Computed values

At the r²SCAN+rVV10 level, PtGa2I4Br4 (C2/m) shows a band centre from the valence band top (filled shells, I 5p) of -2.38 eV, an electrons per atom (filled shells, Br 4p) of 5.3 and a band centre from the valence band top (filled shells, Br 4p) of -1.97 eV. According to r²SCAN+rVV10, NaAg2SbCl8 (P-1) has a band centre from the valence band top (filled shells, Cl 3p) of -2.67 eV. According to r²SCAN+rVV10, Ag2ScAlTe4 (I-4) has a band centre from the valence band top (filled shells, Te 5s) of -10.63 eV, an electrons per atom (filled shells, Te 5p) of 4.7 and a band centre from the valence band top (filled shells, Te 5p) of -2.04 eV. According to r²SCAN+rVV10, Rb2NaGaI4 (P2/m) has a band centre from the valence band top (filled shells, I 5p) of -1.53 eV. According to r²SCAN+rVV10, Sr2SnAsP (P2_1/m) has a band centre from the valence band top (filled shells, As 4p) of -2.11 eV, an electrons per atom (filled shells, P 3p) of 4.6 and a band centre from the valence band top (filled shells, P 3p) of -1.68 eV. According to r2SCAN, In(SH)S (Pmn2_1) has a band centre from the valence band top (filled shells, S 3p) of -2.28 eV. At the r²SCAN+U+rVV10 level, In5Ti2Cl12 (C2/m) shows a band centre from the valence band top (filled shells, Cl 3p) of -4.36 eV. At the r²SCAN+rVV10 level, Rb2Ag2ZrSe4 (C222) shows a band centre from the valence band top (filled shells, Se 4p) of -2.11 eV. According to r²SCAN+rVV10, ThHTeBr (R3m) has a band centre from the valence band top (filled shells, Te 5s) of -9.58 eV, an electrons per atom (filled shells, Te 5p) of 4.3, a band centre from the valence band top (filled shells, Te 5p) of -1.05 eV, an electrons per atom (filled shells, Br 4p) of 5.2 and a band centre from the valence band top (filled shells, Br 4p) of -3.69 eV. According to r2SCAN, La2AgGaS5 (Cmc2_1) has a band centre from the valence band top (filled shells, Ga 4s) of -7.68 eV, an electrons per atom (filled shells, Ga 4p) of 1.7, an electrons per atom (filled shells, S 3p) of 4.7 and a band centre from the valence band top (filled shells, S 3p) of -2.39 eV. According to r²SCAN+rVV10, Ba2InSbTe5 (Pnma) has a band centre from the valence band top (filled shells, Sb 5s) of -8.47 eV, an electrons per atom (filled shells, Sb 5p) of 2.7, an electrons per atom (filled shells, Te 5s) of 1.8, a band centre from the valence band top (filled shells, Te 5s) of -10.41 eV, an electrons per atom (filled shells, Te 5p) of 4.8 and a band centre from the valence band top (filled shells, Te 5p) of -1.82 eV. At the r²SCAN+rVV10 level, ScPSe2S2 (P-1) shows a band centre from the valence band top (filled shells, S 3p) of -2.60 eV. At the r²SCAN+rVV10 level, K2As2Se3S (P1) shows a band centre from the valence band top (filled shells, Se 4p) of -1.93 eV, an electrons per atom (filled shells, S 3p) of 4.8 and a band centre from the valence band top (filled shells, S 3p) of -1.82 eV. According to r2SCAN, ZnGaPS (R3m) has a band centre from the valence band top (filled shells, P 3p) of -2.61 eV, an electrons per atom (filled shells, S 3p) of 5.0 and a band centre from the valence band top (filled shells, S 3p) of -3.32 eV. According to r2SCAN, MgGeAs2 (I-42d) has a band centre from the valence band top (filled shells, As 4p) of -2.31 eV. According to r²SCAN+rVV10, Ba2ThCd2Sb4 (C2/m) has a band centre from the valence band top (filled shells, Cd 4d) of -9.23 eV, an electrons per atom (filled shells, Sb 5s) of 1.7, a band centre from the valence band top (filled shells, Sb 5s) of -8.98 eV, an electrons per atom (filled shells, Sb 5p) of 4.4 and a band centre from the valence band top (filled shells, Sb 5p) of -2.08 eV. At the r²SCAN+rVV10 level, Rb3LiNp2Se6 (C2/m) shows a band centre from the valence band top (filled shells, Se 4p) of -1.48 eV. At the r2SCAN level, Ga2TeS2 (Cc) shows a band centre from the valence band top (filled shells, Te 5p) of -2.33 eV, an electrons per atom (filled shells, S 3p) of 4.5 and a band centre from the valence band top (filled shells, S 3p) of -4.12 eV. At the r²SCAN+rVV10 level, RbLaHgTe3 (Cmcm) shows a band centre from the valence band top (filled shells, Hg 5d) of -6.84 eV, an electrons per atom (filled shells, Te 5s) of 1.8, a band centre from the valence band top (filled shells, Te 5s) of -10.31 eV, an electrons per atom (filled shells, Te 5p) of 4.8 and a band centre from the valence band top (filled shells, Te 5p) of -1.54 eV. According to r²SCAN+rVV10, Ag2ThBr6 (Pnnm) has a band centre from the valence band top (filled shells, Br 4p) of -2.41 eV. At the r²SCAN+rVV10 level, Ba3Bi6MgSe13 (P2_1/m) shows a band centre from the valence band top (filled shells, Se 4p) of -2.15 eV. At the r²SCAN+rVV10 level, KSbSeS (P-1) shows a band centre from the valence band top (filled shells, Se 4p) of -1.85 eV, an electrons per atom (filled shells, S 3p) of 4.8 and a band centre from the valence band top (filled shells, S 3p) of -2.23 eV. At the r²SCAN+rVV10 level, KSrLaCl6 (P-31c) shows a band centre from the valence band top (filled shells, Cl 3p) of -0.85 eV. According to r²SCAN+U+rVV10, SrPb2MnBr8 (P2/m) has a band centre from the valence band top (filled shells, Br 4p) of -1.78 eV. According to r²SCAN+U+rVV10, Rb2TlVCl6 (P2_1/m) has a band centre from the valence band top (filled shells, V 3d) of -1.76 eV, an electrons per atom (filled shells, Cl 3p) of 5.6 and a band centre from the valence band top (filled shells, Cl 3p) of -2.16 eV. According to r²SCAN+rVV10, ordered GeTe0.25Se0.75 (R3m) has a band centre from the valence band top (filled shells, Te 5p) of -3.54 eV, an electrons per atom (filled shells, Se 4p) of 4.3 and a band centre from the valence band top (filled shells, Se 4p) of -3.75 eV. According to r²SCAN+rVV10, Hf3TeBr7 (Cm) has a band centre from the valence band top (filled shells, Br 4p) of -4.25 eV. According to r²SCAN+U, Rb2AgPuBr6 (P2_1/c) has a band centre from the valence band top (filled shells, Pu 5f) of -0.65 eV, an electrons per atom (filled shells, Br 4p) of 5.5 and a band centre from the valence band top (filled shells, Br 4p) of -2.12 eV. At the r²SCAN+rVV10 level, KTlCd2Cl6 (C2/c) shows a band centre from the valence band top (filled shells, Cd 4d) of -7.25 eV, an electrons per atom (filled shells, Cl 3p) of 5.6 and a band centre from the valence band top (filled shells, Cl 3p) of -1.92 eV. At the r²SCAN+rVV10 level, Tl6TeI2Cl2 (C2/m) shows a band centre from the valence band top (filled shells, Te 5p) of -1.22 eV, an electrons per atom (filled shells, I 5p) of 5.2, a band centre from the valence band top (filled shells, I 5p) of -2.10 eV, an electrons per atom (filled shells, Cl 3p) of 5.4 and a band centre from the valence band top (filled shells, Cl 3p) of -2.92 eV. According to r²SCAN+rVV10, Ba3Bi6GeSe13 (P2_1/m) has a band centre from the valence band top (filled shells, Ge 4s) of -6.40 eV, an electrons per atom (filled shells, Ge 4p) of 1.8, an electrons per atom (filled shells, Se 4p) of 4.8 and a band centre from the valence band top (filled shells, Se 4p) of -2.11 eV. According to r²SCAN+rVV10, BiPoI (P3m1) has a band centre from the valence band top (filled shells, I 5p) of -2.23 eV.